Simulation summary

isotropic Eliashberg theory in PBEsol predicts that LiCaCeIr₃ (space group R3m, #160) has an isotropic Migdal–Eliashberg critical temperature of 1.5 K.
PBE0 predicts that CsSb(CO3)F2 (space group P1) has an E_f of -1.93 eV/atom.